BeHgZn2Te4 (C2), +1.6% biaxial strain in the (001) plane | DFT (PBEsol) | hole mass (harmonic mean over directions): 0.167 m_e | energy relative to the unstrained cell: 4.030 meV/atom | mean in-plane stress, positive in tension: 1.472 GPa
ordered Si$_{0.5}$Sn$_{0.5}$O$_{2}$ (Cmmm) | DFT (PBEsol) | hole mass (harmonic mean over directions): 1.337 m_e
Ge$_{2}$O$_{6}$Sn (C222) | PBE+D3 (remark: doubtful) | hole mass (harmonic mean over directions): 3.618 m_e
ordered In$_{0.5}$Ga$_{0.5}$Se (R3m) | r²SCAN+D3(BJ) | hole mass (harmonic mean over directions): 0.248 m_e
Sr2ZrTiO6 (P4/mmm) | DFT (PBE) (remark: doubtful) | hole mass (harmonic mean over directions): 1.312 m_e
HgS$_{4}$Sc$_{2}$ (P$\bar{4}$2m) | DFT (r2SCAN) | hole mass (harmonic mean over directions): 1.528 m_e
InAlPAs (Pm), +1.5% uniaxial strain along [010] | DFT (PBEsol) | hole mass (harmonic mean over directions): 0.231 m_e | energy relative to the unstrained cell: 1.472 meV/atom | uniaxial stress, positive in tension: 1.378 GPa
ordered Sc$_{0.5}$Ga$_{0.5}$N (P3m1) | SCAN | hole mass (harmonic mean over directions): 2.602 m_e
GeSi$_{11}$ (Cm), +3.6% biaxial strain in the (001) plane, other dimensions held | DFT (PBE) | hole mass (harmonic mean over directions): 0.185 m_e | mean in-plane stress, positive in tension: 6.505 GPa
Sn3Ge2SiN8 (Pm), -0.75% uniaxial strain along [100] | RPBE (remark: doubtful) | hole mass (harmonic mean over directions): 1.793 m_e
WMoO6 (Pm) | revPBE (remark: doubtful) | hole mass (harmonic mean over directions): 1.734 m_e
B$_{2}$NP (Pmm2), at 0.5 GPa | GFN1-xTB (tight binding) (remark: doubtful) | hole mass (harmonic mean over directions): 0.499 m_e
Ge2Sc2S2Te3 (Cm), at 3 GPa | DFT (r2SCAN) | hole mass (harmonic mean over directions): 0.326 m_e
MgO$_{4}$SiZn (Imma) | DFT (PBEsol) (remark: doubtful) | hole mass (harmonic mean over directions): 2.250 m_e
ordered Ge$_{0.5}$Si$_{2.5}$N$_{4}$ (Pm), -1.5% biaxial strain in the (100) plane | DFT (LDA) | hole mass (harmonic mean over directions): 1.152 m_e | energy relative to the unstrained cell: 7.424 meV/atom | mean in-plane stress, positive in tension: -7.342 GPa
CGeSi$_{2}$ (I$\bar{4}$2d) | DFT (LDA) | hole mass (harmonic mean over directions): 0.795 m_e
InGaAl4N6 (P3m1) | revPBE+D3(BJ) | hole mass (harmonic mean over directions): 0.779 m_e
MoSSe$_{7}$W$_{3}$ (P3m1), +2% biaxial strain in the (0001) plane, other dimensions held | rev-vdW-DF2 | hole mass (harmonic mean over directions): 0.909 m_e | energy relative to the unstrained cell: 11.01 meV/atom | mean in-plane stress, positive in tension: 4.307 GPa
GeSiO4 (C2), +1.5% biaxial strain in the (001) plane, other dimensions held | DFT (PBE) (remark: doubtful) | hole mass (harmonic mean over directions): 3.617 m_e
MgZn3O4 (P3m1), +2% biaxial strain in the (0001) plane | DFT (PBEsol) | hole mass (harmonic mean over directions): 0.607 m_e | energy relative to the unstrained cell: 5.874 meV/atom | mean in-plane stress, positive in tension: 3.944 GPa
ZrO$_{2}$ (zirconium oxide) (P4$_{2}$/nmc), -1.5% biaxial strain in the (100) plane | DFT (LDA) (remark: doubtful) | hole mass (harmonic mean over directions): 1.446 m_e
Ge3SSeTe (P3m1) | DFT (LDA) (remark: doubtful) | hole mass (harmonic mean over directions): 0.125 m_e
YTaO4 (P-4m2) | DFT (PBE) | hole mass (harmonic mean over directions): 1.333 m_e
BaNiF4 (Cmc21), +1.5% uniaxial strain along [100] | LAK (remark: doubtful) | hole mass (harmonic mean over directions): 3.295 m_e